First-principles data

hydrogen-terminated germanium (110) with one Ge-H bond per top-layer atom, etch step (*Ge)(*GeH)2Ge• + CCl4(g) → (*Ge)(*GeH)2GeCl + CCl3(g) (the dangling bond taking Cl from CCl4), 1.36 nm² surface cell / r2SCAN+rVV10 / transition-state shift in the cell's outward dipole moment, referenced to the surface before the step: -0.10 e Å / Hirshfeld atomic charge q(Ge) of the reacting atom at the TS: 0.02 e / Hirshfeld atomic charge q(C) of the reacting atom at the TS: 0.10 e / Hirshfeld atomic charge q(Cl) of the reacting atom at the TS: -0.04 e / outward surface dipole change per cell from before to after the step, with any gas-phase product removed: -0.15 e Å
(101)-oriented α-cristobalite SiO2 with 4.9 single surface silanol groups per square nanometer, etch step (*O)3SiF + H2O(g) → (*O)2SiF(OH) + *OH (H2O breaking the Si-O back bond; biaxially strained by -4%), 1.50 nm² surface cell / r2SCAN+rVV10 / out-of-plane dipole change per cell with the reaction products still adsorbed (relative to the surface before reaction, positive outwards): -0.21 e Å
Si(100)-(2×1) with a monolayer of hydrogen (one H on every dimerized Si), reaction Si-H* + B(OiPr)3 → Si-B(OiPr)2* + iPrOH (ligand exchange on a hydrogen-ended surface), 1.18 nm² supercell / r2SCAN+rVV10 / Δμ_z per cell at the TS relative to the surface before reaction (z along the outward normal): 0.90 e Å / Hirshfeld atomic charge q of the Si reaction center at the transition state: -0.08 e / Hirshfeld atomic charge q of the H reaction center at the transition state: 0.12 e / Hirshfeld atomic charge q of the B reaction center at the transition state: 0.26 e / Hirshfeld atomic charge q of the O reaction center at the transition state: -0.06 e / outward dipole moment change Δμ per cell after the reaction step, relative to the surface before it, excluding any gas-phase product: 0.36 e Å